compound, symmetry, case, method, mean distance to the closest neighbouring atom [angstrom], film thickness (nucleus to nucleus) [angstrom], separation of the closest pair of atoms [angstrom]
CoAgIr, Imm2, "(100) surface, 5.4 Å film", DFT (PBEsol), 2.463, 4.293, 2.358